HSE06+rVV10 on r²SCAN+rVV10 geometries run on isolated Ti atom on suspended defect-free graphene, strained 4% biaxially in tension (remark: not checked against measurements) finished: barrier to pass through the sheet from where it lands = 5.97 eV
r²SCAN with HSE06 band edges run on α-GaN, Ru replacing Ga (Ru_Ga) (remark: a further charge may be stable) finished: lowest stable charge = 0.00 e
r²SCAN+rVV10 on rescaled rev-vdW-DF2 geometries run on Mo/Si-terminated tetragonal MoSi2(110) with one Mo atom at 0.1 Å depth replaced by Al (remark: the same calculation in rev-vdW-DF2 missed its lab check on pure metals) finished: substitution energy (Al taken from solid Al, Mo returned to solid Mo) = 0.87 eV, segregation energy (from the like site 4.6 Å deep, negative if this site is favored) = -2.64 eV
harmonic transition-state theory on r²SCAN+rVV10//rev-vdW-DF2 run on the reaction cyclo[CH(O)CHCHCHCHCH]* + O* → cyclo[CCHCH(O)CHCHCH]* + OH* on Ru(10-15) (remark: the same calculation in rev-vdW-DF2 missed its lab check on barriers) finished: log10 of the forward rate constant in s⁻¹ (200 °C, per site at unit coverages) = 1.0, log10 of the forward rate constant in s⁻¹ (300 °C, per site at unit coverages) = 3.1, log10 of the forward rate constant in s⁻¹ (400 °C, per site at unit coverages) = 4.6, log10 of the backward rate constant in s⁻¹ (300 °C, per site at unit coverages) = 5.7
DD-r²SCAN + one-dimensional multiphonon theory with HSE06 coupling run on 4H-SiC (P63mc), Ni on Si's site, on the hexagonal site of Si, net spin 2 μB at charge 0 and 3 μB at charge -1 (remark: from an extrapolated curve; other routes probably dominate; such values missed their lab check badly, and real capture can be far faster) finished: direct multiphonon capture cross-section at 300 K (hole capture at charge -1) = 6.8e-16 cm²
r²SCAN-D4//ωB97X-D3(BJ) run on reaction Pt(OH)2(g) + e⁻ → Pt(OH)(g) + OH⁻(g) (remark: not checked against measurements; a ground state's spin is unsure) finished: thermochemical threshold energy at 0 K = 2.07 eV
PBEsol + defect scattering theory run on W (Im-3m), Au at a substitutional site (Au_W) finished: residual resistivity in the dilute limit = 9.04 μΩ cm per at.%
r²SCAN+rVV10 run on fluorinated monoclinic HfO2(-111), with 18.3 F per nm², surface Hf atom (bonded to 4 F and 4 O; 2.3 Å below the adsorbate-free surface's top heavy atom) beside intact adsorbed EtOH, coverage 0.76 per nm² (remark: the surface is metastable, as it has a lower form; a bond of the surface opens) finished: shortest bond length Hf-F = 1.94 Å, longest bond length Hf-F = 2.22 Å, shortest bond length Hf-O = 2.08 Å, longest bond length Hf-O = 2.36 Å
ωB97X-D3(BJ) run on gaseous Mo(NtBu)Cl⁺, triplet, cation of: (tert-butylimido)chloromolybdenum finished: Hirshfeld charge on the Mo atom = 0.93 e, Hirshfeld charge on the tert-butylimido ligand = 0.18 e, Hirshfeld charge on the Cl atom = -0.11 e, Hirshfeld spin population on the Mo atom = 2.05, Hirshfeld spin population on the tert-butylimido ligand = -0.16, Hirshfeld spin population on the Cl atom = 0.11
optB88-vdW//rev-vdW-DF2 run on SiH3SiH2 adsorbed on Ru/Si-terminated CsCl-type RuSi(110) (remark: the same calculation in rev-vdW-DF2 missed its lab check; a bond is so stretched that an adsorbate may be little more than its pieces; some starts fell apart, so it may be short-lived) finished: formation energy (against SiH4(g) and H2(g)) = -2.12 eV
r²SCAN+rVV10//rev-vdW-DF2 run on N2(a) → 2 N(a) over Ni(111) (remark: not checked against measurements) finished: reaction energy (each species adsorbed separately) = 0.10 eV
r²SCAN-D4//PBE0-D3(BJ) run on gas-phase reaction GeMe3(OtBu) → GeMe2(OtBu) + Me finished: bond dissociation enthalpy at 298 K = 303.1 kJ/mol
r2SCAN meta-GGA run on amorphous-phase InGaZnO4, O atom (bonded to 1 In, 1 Ga and 2 Zn; 2.72 Å from the defect) at interstitial H (charge -1; as a hydroxyl; nearest metals Zn at 2.3 Å, Zn at 2.5 Å, Zn at 2.6 Å, In at 2.7 Å and Ga at 3.3 Å) (remark: such values missed their lab check; a learned potential made the glass; it may ionize in a larger cell; metals trap two of the electrons, and in HSE06 such forms are almost never as stable as charge +1) finished: quadrupole coupling C_Q of ¹⁷O = 2.02 MHz, field-gradient asymmetry η = 0.55
B2GP-PLYP-D3(BJ)//ωB97X-D3(BJ) run on reaction CoCl2(PH3)(g) → CoCl(PH3)(g) + Cl(g) (remark: not checked against measurements) finished: bond dissociation energy at 0 K = 3.02 eV
RPBE-D3//r²SCAN+rVV10 run on thiophene adsorbed on hydroxylated α-Al2O3(0001), with 15.3 bridging OH per nm², molecularly adsorbed at 0.73 per nm² (remark: not checked against measurements) finished: adsorption energy (negative if bound) = -0.52 eV
RPBE//r²SCAN+rVV10 run on TiN(111) with θ(O) = 1 at the next N sites and θ(H) = 1/3 on top of the O, reaction Ru(tmm)(CO)3 → Ru(tmm)(CO)2* + CO (Ru(tmm)(CO)3 = tricarbonyl(trimethylenemethane)ruthenium), 0.93 nm² periodic slab model (remark: not checked against measurements) finished: reaction energy (from the separated reactants to the adsorbed products) = 1.87 eV, reaction energy (from the separated reactants to the separated products) = 1.72 eV, desorption energy of the gaseous product = -0.15 eV